Computed values

Compound, Space group, System, Functional, Remark, Isotropic ²⁹Si hyperfine coupling a [MHz], Axial ²⁹Si hyperfine coupling b (A∥ = a + 2b) [MHz]
diamond cubic Si, Fd-3m, "Pt on Si's site next to interstitial C, charge +1, spin 1/2, about Cs symmetry, nucleus: Si with 4 Si at 2.34 to 2.37 Å, 3.43 Å from the atom with the most spin, mean of 2 alike", DD-PBE0 on HSE06 geometries, the isotropic part lacks core polarization, -21.3, -3.50
4H-CSi, "P63mc, no. 186", "tungsten atom occupying a silicon lattice site, 4H polytype, charge -1, spin 3/2, on the hexagonal site of Si, about C3v symmetry, nucleus: Si with 4 C at 1.85 to 1.90 Å, 3.05 Å from the atom with the most spin, mean of 3 alike", DD-PBE0 on HSE06 geometries, the isotropic part lacks core polarization, -24.0, 0.67
β-N4Si3, "P63/m, no. 176", "vacancy–hydrogen defect pair (V_N–H_i), charge -3, spin 1/2, on the N site with 3 Si at a mean 1.74 Å, about Cs symmetry, nucleus: Si with 3 N at 1.83 Å and 1 Si at 2.38 Å, 2.38 Å from the atom with the most spin, mean of 2 alike", HSE06 hybrid DFT, the isotropic part lacks core polarization, -74.4, -19.7
α-quartz O2Si, -, "arsenic–magnesium defect pair (As_Si–Mg_Si), charge 0, spin 1/2, about C1 symmetry, nucleus: Si with 4 O at 1.61 to 1.63 Å, 3.77 Å from the atom with the most spin", DD-PBE0 on HSE06 geometries, "HSE06, which gave the structure, may spread the hole too far; the isotropic part lacks core polarization", 12.6, -1.18